* Sm4Fe3Sn8 [Pmm2]: DFT-PBE a-axis length 4.573 Å, unit-cell edge length b 4.576 Å, c 17.34 Å
* Mg₈S₄Se₃Te [P3m1, no. 156]: DFT-PBE computed bandgap 1.29 eV
* ScGaN₂ [R3̄m, no. 166], +1% biaxial strain in the (10-10) plane: DFT-PBE a-axis length 3.131 Å, c 15.10 Å, density 5.496 g/cm3, mean distance to the closest neighbouring atom 2.157 Å, minimum distance from N to its nearest neighbors 2.137 Å, largest N–ligand distance in the first coordination shell 2.242 Å
* Li₂KInF₆ [Fm3̄m, no. 225]: PET-MAD-S 1.6 (machine-learned potential) (remark: without LO-TO splitting) maximum zone-center phonon frequency (no LO-TO splitting) 561 cm-1